crystal  symmetry  system  functional  remark  result
orthorhombic NiSi  Pnma  V_Ni–Br complex, Br next to 5 Ni and 3 Si, one Si atom moved from its own site to a site of Ni  r²SCAN+rVV10 on rescaled r²SCAN geometries  not checked against measurements; the small cell strains the interstitial, raising its energy  vacancy trapping energy of interstitial bromine neglecting zero-point energy (positive when trapping is favorable) 2.08 eV; trapping energy of interstitial bromine at the vacancy (positive if trapping is favourable, including r2SCAN zero-point energy) 2.08 eV
cubic HfN  Fm-3m  V_N–Br complex, Br next to 6 Hf and 12 N  r2SCAN  not checked against measurements; the small cell strains the interstitial, raising its energy  vacancy trapping energy of interstitial bromine neglecting zero-point energy (positive when trapping is favorable) 5.67 eV; ZPE-corrected binding energy of interstitial bromine to the vacancy (positive for attraction) 5.67 eV